r²SCAN+rVV10 gives Cu3SeTe3V in R3m a heat of formation of -0.34 eV per atom.
r²SCAN+rVV10 gives B4LiN4 in C2/m a heat of formation of -1.25 eV per atom.
HSE06 hybrid DFT gives ZrW2O8 in P213 a heat of formation of -2.52 eV per atom.
r²SCAN+rVV10 gives HgMg30Se31Zn in Pm a heat of formation of -1.39 eV per atom.
r2SCAN meta-GGA gives CaF6Si in P42/mcm a heat of formation of -3.74 eV per atom. Measurements on CaF6Si (tetragonal) find a formation enthalpy of -2824 kJ/mol (298.15 K).
r2SCAN meta-GGA predicts that CuAgAl in P2/m has a heat of formation of -0.10 eV per atom.
r2SCAN meta-GGA predicts that NiPt3Zn4 in Cmmm has a heat of formation of -0.53 eV per atom.
r2SCAN meta-GGA gives AlGaGeN4Zn in P21 a heat of formation of -0.71 eV per atom.
r²SCAN+U gives GeMo31NO47 in P1 a heat of formation of -1.85 eV per atom.
r2SCAN meta-GGA gives NiTi2W in Fm-3m a heat of formation of -0.15 eV per atom.
r2SCAN meta-GGA predicts that Pd4Rh4TeZn6 in P4mm has a heat of formation of -0.47 eV per atom.
r²SCAN+U+rVV10 gives Ni2O4Sn in Fd-3m a heat of formation of -1.48 eV per atom.